formula; system; functional; remark; result
amorphous oxide of Ga and Zn in the atomic ratio 2:1; "O atom (neighbours Ga at 1.84 Å (which has 4 O), Ga at 1.90 Å (4 O), Ga at 1.93 Å (4 O); 2.56 Å from the defect) at an O vacancy holding one H (charge +1; as H on metal; the missing O was bonded to 2 Ga and 1 Zn; nearest metals Ga at 1.9 Å, Zn at 2.0 Å, Ga at 2.5 Å, Ga at 2.5 Å and Zn at 3.5 Å)"; HSE06 on r2SCAN geometries; "such values missed their lab check; a learned potential made the glass; includes a lasting rearrangement of the glass"; "¹⁷O C_Q 5.76 MHz; EFG asymmetry parameter η 0.03"
amorphous 2:3:1 indium-gallium-zinc oxide; O atom (bonded to 1 In and 2 Ga at 1.83 to 2.16 Å), sample 3, generated by quenching, no defect introduced; r2SCAN with semicore states; "such values missed their lab check; a learned potential made the glass"; ¹⁷O C_Q 4.80 MHz
amorphous 3:2:1 indium-gallium-zinc oxide; O atom (bonded to 2 In, 1 Ga and 1 Zn at 1.90 to 2.27 Å), sample 3, generated by quenching, no defect introduced; LAK on r2SCAN geometries; "such values missed their lab check; a learned potential made the glass; the sign means little, as η is near 1"; ¹⁷O C_Q 3.44 MHz
amorphous oxide of Ga and Zn in the atomic ratio 5:1; "O atom (bonded to 3 Ga; 3.17 Å from the defect) at an O vacancy holding one H (charge -1; as H on metal; the missing O was bonded to 3 Ga; nearest metals Ga at 1.8 Å, Ga at 1.8 Å, Ga at 1.9 Å, Zn at 3.6 Å and Ga at 3.6 Å)"; HSE06 on r2SCAN geometries; "such values missed their lab check; a learned potential made the glass; metals trap two of the electrons"; ¹⁷O C_Q 5.49 MHz